{"compound": "monoclinic Cr3Se4", "space_group": "C2/m", "system": "ferromagnetic", "measured": "Cr3Se4 (C2/m): ordered moment 4 μB (for Cr, 4.2 K, Cr I site)", "method": "LDA", "electronic density of states near the Fermi level (within about 0.4 eV) [states/eV per atom]": 0.602, "spin polarisation of the electronic states near the Fermi level [%]": 25.29, "largest on-site spin moment [Bohr magnetons]": 2.788}
{"compound": "rhombohedral Mo6TlTe8", "space_group": "R-3", "system": "in the unit cell of Mo6TlSe8", "method": "PBE", "electronic density of states near the Fermi level (within about 0.4 eV) [states/eV per atom]": 0.431}
{"compound": "cubic SnSe2", "space_group": "Fd-3m", "system": "in the unit cell of SnS2", "method": "LDA", "electronic density of states near the Fermi level (within about 0.4 eV) [states/eV per atom]": 0.251}
{"compound": "tetragonal TiVO4", "space_group": "P-42_1m", "system": "+0.5% (001) biaxial strain", "method": "LAK", "electronic density of states near the Fermi level (within about 0.4 eV) [states/eV per atom]": 0.241, "spin polarisation of the electronic states near the Fermi level [%]": 99.37, "largest on-site spin moment [Bohr magnetons]": 0.989}
{"compound": "W2MoReS8", "space_group": "Pmm2", "system": "-0.75% uniaxial strain along [100]", "method": "GFN1-xTB (tight binding)", "remark": "doubtful: it relaxed to a cell whose proportions differ from the given one's by over 8%", "electronic density of states near the Fermi level (within about 0.4 eV) [states/eV per atom]": 0.222, "strain energy per atom [meV per atom]": 0.471, "uniaxial stress (tension positive) [GPa]": -0.924}
{"compound": "orthorhombic Co3Pd", "space_group": "Imm2", "system": "ferromagnetic", "method": "PBEsol", "electronic density of states near the Fermi level (within about 0.4 eV) [states/eV per atom]": 0.968, "spin polarisation of the electronic states near the Fermi level [%]": -67.11, "largest on-site spin moment [Bohr magnetons]": 1.737}
{"compound": "Hf4Ti4Si5", "space_group": "Cmmm", "system": "+1.5% biaxial strain in the (001) plane", "method": "WC", "electronic density of states near the Fermi level (within about 0.4 eV) [states/eV per atom]": 0.904}
{"compound": "trigonal AuAgSn2", "space_group": "P3m1", "method": "PBEsol", "electronic density of states near the Fermi level (within about 0.4 eV) [states/eV per atom]": 0.347}
{"compound": "rhombohedral TiTaCo8Cu2", "space_group": "R3m", "method": "PBE", "electronic density of states near the Fermi level (within about 0.4 eV) [states/eV per atom]": 1.236, "spin polarisation of the electronic states near the Fermi level [%]": -47.91, "largest on-site spin moment [Bohr magnetons]": 0.963}
{"compound": "monoclinic Ag2CuAl", "space_group": "P2/m", "method": "PBEsol+D3", "electronic density of states near the Fermi level (within about 0.4 eV) [states/eV per atom]": 0.256}
{"compound": "orthorhombic Hf2ZrNbO8", "space_group": "Pmm2", "system": "+2% (001) biaxial strain", "method": "revPBE", "remark": "doubtful: the average over energy may be far from the value at the Fermi level itself, and can even change the other way", "electronic density of states near the Fermi level (within about 0.4 eV) [states/eV per atom]": 0.250}
{"compound": "monoclinic TaNb5N6", "space_group": "C2/m", "system": "-1% (001) biaxial strain", "method": "optB88-vdW", "electronic density of states near the Fermi level (within about 0.4 eV) [states/eV per atom]": 0.374}
{"compound": "ZrMoO4", "space_group": "P21", "system": "+4.5% uniaxial strain along [001]", "method": "PBEsol", "electronic density of states near the Fermi level (within about 0.4 eV) [states/eV per atom]": 0.340, "strain energy per atom [meV per atom]": 14.52, "uniaxial stress (tension positive) [GPa]": 9.885}
{"compound": "orthorhombic Ru4IrCu3Al6", "space_group": "Amm2", "system": "under +4.5% shear between [001] and [010]", "method": "r2SCAN", "electronic density of states near the Fermi level (within about 0.4 eV) [states/eV per atom]": 0.454, "strain energy per atom [meV per atom]": 4.932, "shear stress component [GPa]": 2.576}
{"compound": "Pd5Hg", "space_group": "P3m1", "system": "+0.5% biaxial strain in the (11-20) plane", "method": "optB88-vdW", "remark": "doubtful", "electronic density of states near the Fermi level (within about 0.4 eV) [states/eV per atom]": 1.213}
{"compound": "monoclinic ZrTiV4Si12", "space_group": "P2", "method": "PBE", "electronic density of states near the Fermi level (within about 0.4 eV) [states/eV per atom]": 0.367}
{"compound": "hexagonal LuFe6Ge3Si3", "space_group": "P-6m2", "system": "ε_[0001] = +2.4%, uniaxial", "method": "PBE", "electronic density of states near the Fermi level (within about 0.4 eV) [states/eV per atom]": 0.772, "spin polarisation of the electronic states near the Fermi level [%]": -40.31, "largest on-site spin moment [Bohr magnetons]": 1.401}
{"compound": "hexagonal Mo3ReS8", "space_group": "P-6m2", "system": "ε_[11-20] = -1%, uniaxial", "method": "PBE+D3(BJ)", "electronic density of states near the Fermi level (within about 0.4 eV) [states/eV per atom]": 0.248, "strain energy per atom [meV per atom]": 1.006, "uniaxial stress (tension positive) [GPa]": -1.857}
{"compound": "cementite (Fe3C)", "system": "under uniaxial strain of +2% in the [001] direction, other dimensions fixed", "method": "LDA", "electronic density of states near the Fermi level (within about 0.4 eV) [states/eV per atom]": 0.807, "spin polarisation of the electronic states near the Fermi level [%]": -33.17, "largest on-site spin moment [Bohr magnetons]": 2.115}
{"compound": "orthorhombic TiPO4", "space_group": "Cmcm", "method": "PBE", "remark": "doubtful", "electronic density of states near the Fermi level (within about 0.4 eV) [states/eV per atom]": 0.284}
{"compound": "orthorhombic RuCo11", "space_group": "Pmm2", "method": "PW91", "electronic density of states near the Fermi level (within about 0.4 eV) [states/eV per atom]": 1.180, "spin polarisation of the electronic states near the Fermi level [%]": -31.04, "largest on-site spin moment [Bohr magnetons]": 1.617}
{"compound": "rhombohedral FeNi4S8", "space_group": "R-3m", "method": "LDA", "electronic density of states near the Fermi level (within about 0.4 eV) [states/eV per atom]": 0.695, "spin polarisation of the electronic states near the Fermi level [%]": -25.68, "largest on-site spin moment [Bohr magnetons]": 2.527}
{"compound": "LaZn2", "space_group": "Imma", "method": "SCAN", "electronic density of states near the Fermi level (within about 0.4 eV) [states/eV per atom]": 0.657}
{"compound": "Ti2NbVO8", "space_group": "Pmmm", "system": "+2% biaxial strain in the (100) plane", "method": "PBE", "electronic density of states near the Fermi level (within about 0.4 eV) [states/eV per atom]": 0.392, "spin polarisation of the electronic states near the Fermi level [%]": 61.75, "largest on-site spin moment [Bohr magnetons]": 1.260}